Calculated properties

BeZn2Te3 (Imm2, orthorhombic), (100) slab, 10.4 Å film by r2SCAN meta-GGA → E_surf 0.34 J/m^2
FeHgO (C2/m, monoclinic), (100) slab, 4.3 Å film by PBEsol+SOC → E_surf 0.64 J/m^2